Within r²SCAN, MgCd2ZnO4 (space group Imma) is found to have an average electron effective mass of 0.21 m0.
C$_{24}$H$_{28}$N$_2$ (space group #2) was studied in r²SCAN+rVV10, where its average electron effective mass equals 1.50 m0.
Within r²SCAN, Li4RhSbO6 (space group C2) is found to have an average electron effective mass of 3.50 m0.
Na$_3$Sc(BO$_3$)$_2$ (space group #14) was studied in r²SCAN, where its average electron effective mass equals 0.65 m0.
ordered Cs$_2$Ga$_{2.5}$Al$_{0.5}$ (space group #5) was studied in r²SCAN, where its average electron effective mass equals 0.45 m0.
PdP$_2$S$_6$ (space group #5) was studied in r²SCAN+rVV10, where its average electron effective mass equals 0.86 m0.
C$_6$H$_{11}$N$_7$O$_4$ (space group #2) was studied in r²SCAN+rVV10, where its average electron effective mass equals 4.30 m0.
RbMgCrF6 (space group Imma) was studied in r²SCAN+U, where its average electron effective mass equals 2.60 m0.
Within r²SCAN, CdMnPoO$_6$ (space group #163) is found to have an average electron effective mass of 0.57 m0.
orthorhombic MgGeN2 (space group Pna21) was studied in r²SCAN, where its average electron effective mass equals 0.27 m0.
C3H4LiN7O (space group P-1) was studied in r²SCAN+rVV10, where its average electron effective mass equals 2.10 m0.
Cs3Er3US8 (space group R-3m) was studied in r²SCAN+rVV10, where its average electron effective mass equals 4.70 m0.
Within r²SCAN+rVV10, C$_{17}$H$_{13}$BF$_2$N$_2$O (space group #2) is found to have an average electron effective mass of 28.00 m0.
Ba$_2$GaHP$_4$O$_{14}$ (space group #2) was studied in r²SCAN, where its average electron effective mass equals 0.52 m0.
Within r²SCAN+U, Sr$_2$V$_3$O$_9$ (space group #14) is found to have an average electron effective mass of 3.30 m0.
Fr2AuSbCl6 (space group Fm-3m) was studied in r²SCAN+rVV10, where its average electron effective mass equals 0.28 m0.
Within r²SCAN, K$_2$Ca$_2$IrO$_6$ (space group #12) is found to have an average electron effective mass of 8.80 m0.
Within r²SCAN+U, U$_2$O(PO$_4$)$_2$ (space group #64) is found to have an average electron effective mass of 30.00 m0.
CaCd5O6 (space group C2/m) was studied in r²SCAN, where its average electron effective mass equals 0.21 m0.
Within r²SCAN, LiAgGeF$_6$ (space group #163) is found to have an average electron effective mass of 0.59 m0.
Within r²SCAN, BiGa2AlS6 (space group C2/c) is found to have an average electron effective mass of 0.50 m0.
Within r²SCAN, RbNa3Li12Si4O16 (space group I4/m) is found to have an average electron effective mass of 0.56 m0.
Li3Dy2TmSe6 (space group C2/m) was studied in r²SCAN, where its average electron effective mass equals 0.44 m0.
Within r²SCAN, AuSb(PO4)2 (space group C2/m) is found to have an average electron effective mass of 0.67 m0.